Simulation summary

At the WC level, the (110) facet of RhMnTe (F-43m) (6.4 Å film) shows a net magnetization of 1.34 μ_B/atom.

According to GGA-PBEsol, Ni<sub>9</sub>Pd<sub>3</sub>Co<sub>2</sub>Mn (Cm) has a net magnetization of 0.86 μ_B/atom.

According to optPBE-vdW, the (010) facet of RhSr<sub>2</sub>BaO<sub>5</sub> (Immm) (5.9 Å film) has a net magnetization of 0.11 μ_B/atom.

According to GGA-PBEsol, Cu<sub>2</sub>Pd<sub>8</sub>Fe (C2/m) has a net magnetization of 0.46 μ_B/atom.

According to GGA-PBEsol, the (10-10) facet of CrAgTe<sub>2</sub> (R-3m) (4.5 Å film) has a net magnetization of 0.77 μ_B/atom.

At the rMS-RPBEl level, CuCo<sub>2</sub>Ru (I-4m2) shows a net magnetization of 1.32 μ_B/atom.

According to HSE06, the (001) surface of In2VO5 (Cmcm) (10.3 Å film) has a net magnetization of 0.12 μ_B/atom.

At the SCAN+rVV10 level, Ni<sub>2</sub>Ba<sub>6</sub>S<sub>3</sub>O<sub>5</sub> (C2) shows a net magnetization of 0.25 μ_B/atom.